Computed values

A surface Hf atom (bonded to 4 F and 4 O; 2.2 Å below the adsorbate-free surface's top heavy atom) beside intact adsorbed EtCOOH on fluorinated (-111) surface of monoclinic HfO2 with 18.3 F atoms per nm² (coverage 0.76 per nm²) was studied in r2SCAN+rVV10 (remark: the surface is metastable, as it has a lower form; a bond of the surface opens), where its shortest Hf–F bond length equals 1.89 Å, its largest bonded Hf–F distance equals 2.24 Å, its shortest Hf–O bond length equals 2.08 Å and its largest bonded Hf–O distance equals 2.42 Å.